* ZnTa4C2As (P-6m2, #187): r²SCAN ρλ product along the least favorable axis 18.6 ×10⁻¹⁶ Ω m²
* IrPtB (P21/m): r²SCAN ρλ product along the least favorable axis 11.1 ×10⁻¹⁶ Ω m²
* Ti2FeGa3 (P63/mmc): r²SCAN ρλ product along the least favorable axis 32.9 ×10⁻¹⁶ Ω m²
* TaTiSe4 (P2/m, #10): r2SCAN+rVV10 ρλ product along the least favorable axis 182 ×10⁻¹⁶ Ω m²
* Sr2Cu4Zn5 (C2/m): r²SCAN ρλ product along the least favorable axis 23.6 ×10⁻¹⁶ Ω m²
* Ag2Cu3Pd6 (R-3m, #166): r²SCAN ρλ product along the least favorable axis 20.1 ×10⁻¹⁶ Ω m²
* InPdEr (P-62m, #189): r²SCAN ρλ product along the least favorable axis 25.1 ×10⁻¹⁶ Ω m²
* Y2CoIr3P4 (P-4m2): r²SCAN ρλ product along the least favorable axis 29.9 ×10⁻¹⁶ Ω m²
* VTaCuS4 (Imma, #74): r²SCAN ρλ product along the least favorable axis 125 ×10⁻¹⁶ Ω m²
* Zn2PtBaP (I4mm, #107): r²SCAN ρλ product along the least favorable axis 17.8 ×10⁻¹⁶ Ω m²
* NiZr3P2 (Pnma, #62): r²SCAN ρλ product along the least favorable axis 42.5 ×10⁻¹⁶ Ω m²
* Al3PdZr3Si2 (P-62m, #189): r²SCAN ρλ product along the least favorable axis 23.1 ×10⁻¹⁶ Ω m², degree of spin polarization of the current 11 %